DFT results

When diffusion of interstitial Au in elemental silicon (Si) (path: the lowest for long-range travel, charge +1) is calculated with r2SCAN (remark: this method missed its lab check), the migration volume (positive if pressure raises the barrier) is -3.9 Å3, the rate of change of the diffusion barrier with equibiaxial tensile strain in the (001) plane is 30 meV/%, the min. dE_m/dε over orientations (uniaxial stress ∥ [110], tensile ε > 0) is 10 meV/% and the maximum strain derivative of the migration barrier over orientations, uniaxial stress along [110] (tensile strain positive) is 18 meV/%.